First-principles data

## hydroxylated low-quartz SiO$_2$(0001) with 9.7 geminal Si-OH per nm², etch step (*O)2Si(OH)2 + HF(g) + NH3(g) → (*O)SiF(OH)2 + *OH + NH3(g) (HF breaking the Si-O back bond, with NH3 as the proton's relay), 1.44 nm² cell
ωB97M-V//r2SCAN+rVV10 with a CCSD(T) cluster correction results
remark: r2SCAN+rVV10 missed its lab check on barriers; a lower path may exist
activation barrier (from the adsorbed state): 1.50 eV